interstitial N at the Σ5 (310)[001] symmetric tilt grain boundary in fluorite NiSi2 (one solute atom per 0.92 nm²) was studied in GGA-PBEsol (remark: not checked against measurements; may depend strongly on the coverage; the fracture surfaces are metastable; the cut leaves faces that lie above the crystal's plain ones), where its Δ(2γ_int) per solute atom in the Rice-Wang model, solute at its most stable site on either fracture surface (negative = embrittling) equals -1.01 eV. Sn segregant at the Ta-terminated Mo(110)/WC-type TaN(0001) coincidence interface (1 solute per 1.05 nm², 15:14 surface unit cell match, twist angle 0.4°, TaN strain 1.4% and -0.7%) was studied in RPBE (remark: the same calculation in r2SCAN missed its lab check; an idealized interface, with no sites tried inside the TaN), where its Rice-Wang change in work of separation per solute atom, solute on the Mo fracture surface (negative if embrittling) equals -1.96 eV. Within RPBE, Mg segregant at the Ta-terminated Rh(111)/WC-type TaN(0001) coincidence interface (1 solute per 1.00 nm², 16:13 surface unit cell match, twist angle 13.9°, TaN strain 1.5% and 1.5%) (remark: the same calculation in r2SCAN missed its lab check; an idealized interface, with no sites tried inside the TaN; the conductor would break within itself first) is found to have a solute-induced change in the work of separation per solute atom in the Rice-Wang model, solute on the TaN side after fracture (negative = embrittling) of 0.24 eV. Within GGA-PBEsol, Cu substituting for Si at the symmetric Σ3 [1-10] tilt grain boundary with (112) boundary plane in fluorite CoSi$_{2}$ (1 solute atom per 1.04 nm²) (remark: not checked against measurements; the fracture surfaces are metastable) is found to have a Δ(2γ_int) per solute atom in the Rice-Wang model, solute at its most stable site on either fracture surface (negative = embrittling) of -0.17 eV. B at the fcc Cu Σ19(331)[1-10] symmetric tilt grain boundary (1 solute atom per 1.11 nm²) was studied in RPBE (remark: only its sign in r2SCAN was checked against measurements), where its Δ(2γ_int) per solute atom in the Rice-Wang model, solute at its most stable site on either fracture surface (negative = embrittling) equals 0.88 eV. Co-for-Si substitution at the CSL interface of tetragonal MoSi$_{2}$(110) and TiN(111) (Ti-terminated) (1 solute per 0.71 nm², 4:9 surface unit cell match, twist angle 0.1°, TiN strain 0.9% and 0.6%) was studied in r²SCAN (remark: this method missed its lab check; an idealized interface, with no sites tried inside the TiN; the conductor would break within itself first), where its solute-induced change in the work of separation per solute atom in the Rice-Wang model, solute on the MoSi$_{2}$ side after fracture (negative = embrittling) equals -0.62 eV and its solute-induced change in the work of separation per unit area, with the solute left on the MoSi$_{2}$ fracture surface equals -0.14 J/m2. Within GGA-PBEsol, Ti substituting for Al at the Σ7 (321)[-111] symmetric tilt grain boundary in CsCl-type NiAl (1 solute atom per 0.92 nm²) (remark: not checked against measurements) is found to have a Δ(2γ_int) per solute atom in the Rice-Wang model, solute at its most stable site on either fracture surface (negative = embrittling) of 0.06 eV. Within GGA-PBEsol, C-for-Si substitution at the commensurate tetragonal MoSi$_{2}$(110)/bcc Ta(110) interface (1 solute per 1.06 nm², 3:7 surface unit cell match, twist angle 24.7°, Ta strain 1.4% and -3.1%) (remark: the same calculation in r2SCAN missed its lab check; an idealized interface, with no sites tried inside the Ta; the conductor would break within itself first) is found to have a solute-induced change in the work of separation per solute atom in the Rice-Wang model, solute on the MoSi$_{2}$ side after fracture (negative = embrittling) of 0.30 eV. sulfur substituted for rhodium at the coincidence interface of RhAl(110) and oxygen-terminated alpha-quartz SiO$_{2}$(0001) (1 solute per 1.25 nm², 10:6 surface unit cell match, twist angle 0°, SiO$_{2}$ strain 0.9% and -1.1%) was studied in RPBE (remark: the same calculation in r2SCAN missed its lab check; an idealized interface, with no sites tried inside the SiO2; the partner has distorted; the fracture surfaces are metastable; the conductor would break within itself first; the bare oxygen-rich face may have a lower form), where its solute-induced change in the work of separation per solute atom in the Rice-Wang model, solute on the RhAl side after fracture (negative = embrittling) equals -0.80 eV. interstitial F at the (10-12) twin boundary in TaN with the WC structure (1 solute atom per 0.69 nm²) was studied in GGA-PBEsol (remark: not checked against measurements), where its Δ(2γ_int) per solute atom in the Rice-Wang model, solute at its most stable site on either fracture surface (negative = embrittling) equals -3.41 eV. Within RPBE, Mn at the coincidence interface of Mo(110) with N-terminated TiN(111) (one solute atom per 0.98 nm², matched at 14:13 surface cells, rotated by 0.8°, TiN strained by 0.2% and -2.7%) (remark: the same calculation in r2SCAN missed its lab check; an idealized interface, with no sites tried inside the TiN; the fracture surfaces are metastable) is found to have a solute-induced change in the work of separation per solute atom in the Rice-Wang model, solute on the TiN side after fracture (negative = embrittling) of -1.47 eV. Ru at the Ir(111)/3C-SiC(111) coincidence interface with Si-terminated SiC (1 solute per 0.77 nm², 4:3 surface unit cell match, twist angle 30°, SiC strain 1.9% and 1.9%) was studied in GGA-PBEsol (remark: the same calculation in r2SCAN missed its lab check; an idealized interface, with no sites tried inside the SiC; the conductor would break within itself first), where its Rice-Wang change in work of separation per solute atom, solute on the Ir fracture surface (negative if embrittling) equals -0.08 eV. Sb on a Si site at the Si-terminated CoSi$_{2}$(111)/bilayer graphene coincidence interface (one solute per 1.10 nm² of interface, 3:7 surface-cell match, rotation angle 10.9°, graphene under 0.1% and 0.1% in-plane strain) was studied in RPBE+D4 (remark: the same calculation in r2SCAN missed its lab check; an idealized interface, with no sites tried inside the graphene), where its solute-induced change in the work of separation per solute atom in the Rice-Wang model, solute on the CoSi$_{2}$ side after fracture (negative = embrittling) equals -0.01 eV. Within r²SCAN, N at the coincidence interface of Ir(111) with β-Si3N4(0001) (one solute atom per 1.60 nm², matched at 25:3 surface cells, rotated by 30°, Si3N4 strained by 3.2% and 3.2%) (remark: this method missed its lab check; an idealized interface, with no sites tried inside the Si3N4; may include a gain of the host's own; the fracture surfaces are metastable) is found to have a Rice-Wang change in work of separation per solute atom, solute on the Ir fracture surface (negative if embrittling) of -0.41 eV and a Δ(2γ_int), solute on the Ir fracture surface of -0.04 J/m2. Within RPBE, Mo at the coincidence-site-lattice interface Cu(111)/bcc Ta(110) (1 solute per 0.78 nm², 14:10 surface unit cell match, twist angle 10.2°, Ta strain 3.1% and -2.7%) (remark: the same calculation in r2SCAN missed its lab check; an idealized interface, with no sites tried inside the Ta; the conductor would break within itself first) is found to have a Rice-Wang change in work of separation per solute atom, solute on the Ta fracture surface (negative if embrittling) of 0.49 eV. B at the coincidence interface of Cu(111) with Al-terminated α-Al2O3(0001) (one solute atom per 0.72 nm², matched at 13:4 surface cells, rotated by 13.9°, Al2O3 strained by -4.2% and -4.2%) was studied in GGA-PBEsol (remark: the same calculation in r2SCAN missed its lab check; an idealized interface, with no sites tried inside the Al2O3; the cell's two interfaces act on each other across the thin layer; a lower, rearranged form isn't counted; the fracture surfaces are metastable), where its Rice-Wang change in work of separation per solute atom, solute on the Cu fracture surface (negative if embrittling) equals 1.46 eV.